First-principles data

| formula | symmetry | functional | optical dielectric constant | lowest zone-center optical phonon frequency [cm⁻¹] | max. Gamma-point phonon frequency (incl. LO/TO splitting) [cm⁻¹] | mean polar phonon frequency [cm⁻¹] |
|---|---|---|---|---|---|---|
| BaTeO3 (barium tellurite) | R3m | DFT (r2SCAN) | 4.47 | 12 | 702 | 84 |